Calculations on a free-standing (100) film of 8 cation layers cut from tetragonal (P42/nmc) Hf0.5Zr0.5O2 (indexed on a 3.6 × 3.6 × 5.2 Å cell, Hf and Zr in alternate planes, 1×2 cell, bare) with r²SCAN+rVV10 (remark: not checked against measurements; it may have no barrier to the lower form; only metastable) yield an avg. bond length (cation layer no. 7 from the higher-vacuum-level surface) of 2.139 Å and an avg. bond length (cation layer no. 8 from the higher-vacuum-level surface) of 2.115 Å.